First-principles data

oxygen vacancy near the a-SiO2/a-InGaZnO4 interface (model 2), 4.2 Å into the amorphous InGaZnO4 from interface 1, at a site bonded to 3 Ga; r²SCAN (remark: one site in one model; shallow levels aren't counted; includes a wider rearrangement of the stack; a lower structure may be missing); charge state stable throughout the band gap of amorphous InGaZnO4 2 e
an O vacancy with added F near the interface of amorphous Al2O3 on amorphous InGaZnO4, 1.6 Å into the amorphous InGaZnO4 from interface 2; HSE (remark: one site in one model; shallow levels aren't counted); charge state stable throughout the band gap of amorphous InGaZnO4 1 e